DFT results

| compound | symmetry | case | functional | neutral oxygen vacancy migration barrier along the lowest-energy path [eV] |
|---|---|---|---|---|
| GdCrO3 | Pnma | ion: O, by: vacancy, charge: 0, directions: 1 | r2SCAN (on a learned potential's structures, which DFT didn't relax again where its forces were small, with any size correction from that potential's own relaxations) | 2.54 |